Computed values

Calculations on neutral antisite Sr on the Al sublattice in strontium thioaluminate (Cccm, #66) (28 atoms per supercell) with r2SCAN+rVV10 yield a theoretical maximum gap around the Fermi energy of 2.504 eV and a theoretical highest occupied to lowest unoccupied eigenvalue gap of 0.000 eV.
With PET-OMat-S (machine-learned potential), we obtain for Os2NpSi2(1 0 0) (I4/mmm, #139) (4.1 Å thick film) a surface formation energy of 2.16 J/m^2.
Calculations on RuZr5 (P4/mmm, #123) with r²SCAN yield an average volume per atom of 21.2 Å3/atom.
Calculations on the (10-10) surface of Mg3Y3Au2Ga (P-62m) (6.6 Å film) with GGA-PBEsol yield an average DOS within approximately ±0.2 eV of the Fermi level of 1.030 states/eV per atom.
With SevenNet-0 (machine-learned potential), we obtain for W substituting for Cr in CrFeIr2 (Pmm2) (1 in 8) a substitutional energy of -0.43 eV.
Calculations on aluminium telluride(0 1 0) (Cc, #9) (19.0 Å thick film) with HSE yield an electron affinity of 3.80 eV.
With SevenNet-0 (machine-learned potential), we obtain for a neutral missing Ta atom (6-fold site) in Ta4B3Sn (P63/mmc, #194) (48-atom cell, chemical potentials of the pure elements) an energy of formation of 5.01 eV.
With DFT-LDA, we obtain for ZrMgN2(1 0 1) (I41/amd, #141) (12.0 Å thick film) a surface formation energy of 1.80 J/m^2.
Calculations on cadmium(II) oxide(1 0 0) (I4/m, #87) (9.0 Å thick film) with GGA-PBEsol yield a VBM depth below vacuum of 5.07 eV.
Calculations on Ni3Sc2Si(10-10) (P63/mmc, #194) (8.6 Å thick film) with HSE12 yield a work function of 3.67 eV.
With HISS, we obtain for Mg2SeTe(11-20) (P3m1, #156) (8.8 Å thick film) (remark: doubtful: it includes the strain energy of another functional's geometry) a surface formation energy of 0.36 J/m^2.
With HSE, we obtain for LaAuS2 (Pmma) an average volume per atom of 25.5 Å3/atom.